| Compound | Case | Method | Remark | Result |
|---|---|---|---|---|
| the reaction N(CH3)2* → CH3NCH2* + H* on Al/Co-terminated CoAl(110) | - | harmonic transition-state theory on optB88-vdW//rev-vdW-DF2 | the same calculation in rev-vdW-DF2 missed its lab check on barriers | base-10 logarithm of the forward reaction rate constant in s⁻¹ at 200 °C 10.1; base-10 logarithm of the forward reaction rate constant in s⁻¹ at 300 °C 10.7; base-10 logarithm of the forward reaction rate constant in s⁻¹ at 400 °C 11.1; log10 of the reverse rate constant in s⁻¹ at 300 °C, per site at unit coverages 3.5 |
| the reaction Ta(N(CH3)2)5(NH2)* → Ta(N(CH3)2)5(NH)* + H* on N-terminated ε-TaN(10-11) | - | harmonic transition-state theory on RPBE//rev-vdW-DF2 | - | base-10 logarithm of the forward reaction rate constant in s⁻¹ at 200 °C 4.1; base-10 logarithm of the forward reaction rate constant in s⁻¹ at 300 °C 5.5; base-10 logarithm of the forward reaction rate constant in s⁻¹ at 400 °C 6.5; log10 of the reverse rate constant in s⁻¹ at 300 °C, per site at unit coverages -5.3 |
| reaction Ru(PhEt)(chd)* → Ru(PhEt)* + chd* on Ru(0001) precovered with 5.0 O per nm² | 1.59 nm² cell, PhEt: ethylbenzene, chd: 1,3-cyclohexadiene | harmonic transition-state theory on optB88-vdW//rev-vdW-DF2 | the same calculation in rev-vdW-DF2 missed its lab check on clean surfaces' barriers; DFT didn't follow the whole path; may be too fast, as any rise to the separated fragments isn't counted | base-10 logarithm of the forward reaction rate constant in s⁻¹ at 200 °C -24.5; base-10 logarithm of the forward reaction rate constant in s⁻¹ at 300 °C -17.7; base-10 logarithm of the forward reaction rate constant in s⁻¹ at 400 °C -12.9; log10 of the probability of reaction per impinging gas molecule at 300 °C, provided the layer does not block it -20.6 |
| reaction AlH2(hfac)* → AlH2* + hfac* on Al-terminated θ-CuAl2(001) | hfac: hexafluoroacetylacetonate | harmonic transition-state theory on optB88-vdW//rev-vdW-DF2 | the same calculation in rev-vdW-DF2 missed its lab check on barriers; DFT didn't follow the whole path | base-10 logarithm of the forward reaction rate constant in s⁻¹ at 200 °C 3.4; base-10 logarithm of the forward reaction rate constant in s⁻¹ at 300 °C 5.0; base-10 logarithm of the forward reaction rate constant in s⁻¹ at 400 °C 6.2; log₁₀ of the surface reaction probability per collision from the gas phase at 300 °C 0.0 |